Calculations on Si cluster model SiH2(OH)-Si(SiH3)3 undergoing Si-Si oxidation by aqueous peroxyacetic acid (3 additional explicit water molecules, 1 M etchant, stepwise oxidation) with ωB97M-V/SMD//B3LYP-D4 (remark: this method missed its lab check) yield a Gibbs free energy of the reactant complex relative to the separated reactants at 25 °C of 21.5 kJ mol⁻¹, a relative Gibbs energy of the intermediate adduct (25 °C, separated reactants taken as zero) of 67.1 kJ mol⁻¹, a free energy of the second transition state (formation of the Si-O bond with cleavage of the Si-Si and O-O bonds) with respect to the isolated reactants at 25 °C of 77.7 kJ mol⁻¹ and a G_rel of the product complex (25 °C, reference: infinitely separated reactants) of -487.7 kJ mol⁻¹.